Calculations on HfO2 with the monoclinic P21/c structure and dual cation substitution by Sc (3.12%) and Ta (3.12%) (stress-free, one quasi-random Hf30ScTaO64 cell) with HSE06 on r2SCAN+rVV10 geometries (remark: not checked against measurements) yield a ΔE relative to the polar Pca2_1 phase of -69.8 meV per formula unit.
With HSE06 on r2SCAN+rVV10 geometries, we obtain for P42/nmc tetragonal ZrO2, Fe on 12.5% of cation sites, compensating O vacancies on 3.12% of O sites (stress-free, one quasi-random Zr28Fe4O62 cell) (remark: the same calculation in r2SCAN+rVV10 missed its lab check; the tetragonal cell is distorted, and is tetragonal only on average) a ΔE relative to the polar Pca2_1 phase of -18.7 meV per formula unit.
With HSE06 on r2SCAN+rVV10 geometries, we obtain for tantalum and nitrogen co-doped monoclinic ZrO2 (P21/c) with cation-site and anion-site dopant fractions of 3.12% and 1.56% respectively (stress-free, one quasi-random Zr31TaO63N cell) (remark: not checked against measurements) a ΔE relative to the polar Pca2_1 phase of -65.4 meV per formula unit.
Calculations on antipolar o-HfO2 (Pbca) with 3.12% anion-site N doping compensated by V_O on 1.56% of O sites (stress-free, Hf32O61N2 cell) with HSE06 on r2SCAN+rVV10 geometries (remark: not checked against measurements) yield a ΔE relative to the polar Pca2_1 phase of -10.7 meV per formula unit.
With r²SCAN, we obtain for monoclinic (P21/c) ZrO2 with Sr on 6.25% of the cation sites and compensating vacancies on 3.12% of the O sites, with the dopants filling adjacent cation planes in turn, normal to the polar phase's b axis (stress-free, Zr30Sr2O62 cell) (remark: not checked against measurements) a ΔE relative to the polar Pca2_1 phase of -21.8 meV per formula unit.
Calculations on antipolar orthorhombic (Pbca) Hf0.5Zr0.5O2 co-doped with 6.25 cat.% Sc and 6.25 cat.% Ta (stress-free, one quasi-random Hf14Zr14Sc2Ta2O64 cell) with HSE06 on r2SCAN+rVV10 geometries (remark: not checked against measurements) yield a ΔE relative to the polar Pca2_1 phase of -9.0 meV per formula unit.
Calculations on antipolar orthorhombic (Pbca) HfO2 doped with 3.12 cat.% Ba, charge-compensated by oxygen vacancies on 1.56% of the O sites (stress-free, one quasi-random Hf31BaO63 cell) with LDA (remark: not checked against measurements) yield a ΔE relative to the polar Pca2_1 phase of -17.9 meV per formula unit.
Calculations on Zr:HfO2 in the monoclinic P21/c structure at 50% cation substitution, the dopants filling consecutive adjacent cation planes normal to the polar phase's c axis (stress-free, Hf16Zr16O64 cell) with r²SCAN (remark: not checked against measurements) yield a ΔE relative to the polar Pca2_1 phase of -55.9 meV per formula unit.
With r2SCAN+rVV10, we obtain for Ni-doped monoclinic ZrO2 (P21/c) with Ni on 6.25% of cation sites and charge-compensating vacancies on 3.12% of O sites (stress-free, one quasi-random Zr30Ni2O62 cell) (remark: not checked against measurements) a ΔE relative to the polar Pca2_1 phase of -39.4 meV per formula unit.
Calculations on tetragonal (P42/nmc) ZrO2 co-doped with Ga on 6.25% and Sc on 6.25% of the cation sites, with compensating vacancies on 3.12% of the O sites (stress-free, one quasi-random Zr28Ga2Sc2O62 cell) with PBEsol (remark: the same calculation in r2SCAN+rVV10 missed its lab check; the polar phase is strongly distorted) yield a ΔE relative to the polar Pca2_1 phase of -32.8 meV per formula unit.
Calculations on antipolar orthorhombic (Pbca) Hf0.5Zr0.5O2 doped with 9.38 cat.% Mn, charge-compensated by oxygen vacancies on 4.69% of the O sites (stress-free, one quasi-random Zr15Hf14Mn3O61 cell) with PBEsol (remark: not checked against measurements) yield a ΔE relative to the polar Pca2_1 phase of -13.8 meV per formula unit.
Calculations on (In, Nb)-codoped t-HfO2 (P42/nmc) with dopants on 3.12% and 3.12% of cation sites, respectively (stress-free, one quasi-random Hf30InNbO64 cell) with r2SCAN+rVV10 (remark: this method missed its lab check) yield a ΔE relative to the polar Pca2_1 phase of 74.4 meV per formula unit.
With r²SCAN, we obtain for Hf0.5Zr0.5O2:Gd,Ga (P21/c monoclinic), Gd on 3.12% and Ga on 3.12% of cation sites, compensating vacancies on 1.56% of O sites (stress-free, one quasi-random Hf15Zr15GdGaO63 cell) (remark: not checked against measurements) a ΔE relative to the polar Pca2_1 phase of -46.9 meV per formula unit.
With PBEsol, we obtain for Hf0.5Zr0.5O2 with the monoclinic P21/c structure and dual cation substitution by Lu (3.12%) and Ta (3.12%) (stress-free, one quasi-random Hf15Zr15LuTaO64 cell) (remark: not checked against measurements) a ΔE relative to the polar Pca2_1 phase of -54.7 meV per formula unit.
Calculations on antipolar orthorhombic (Pbca) HfO2 with Er on 12.5% of the cation sites and compensating vacancies on 3.12% of the O sites (stress-free, one quasi-random Hf28Er4O62 cell) with r²SCAN (remark: not checked against measurements) yield a ΔE relative to the polar Pca2_1 phase of -3.3 meV per formula unit.
Calculations on aluminum and fluorine co-doped monoclinic Hf0.5Zr0.5O2 (P21/c) with cation-site and anion-site dopant fractions of 3.12% and 1.56% respectively (stress-free, one quasi-random Zr16Hf15AlO63F cell) with HSE06 on r2SCAN+rVV10 geometries (remark: not checked against measurements) yield a ΔE relative to the polar Pca2_1 phase of -64.6 meV per formula unit.